LDA run on PbRbSbCl6 in #149 finished: computed bandgap = 2.81 eV
HSE run on NaK2I2Br in #71 (remark: doubtful: the cell and its end members may not have kept one structure) finished: excess enthalpy over a mechanical mixture of Immm K2NaI3 and Immm K2NaBr3 = 5.537 meV atom⁻¹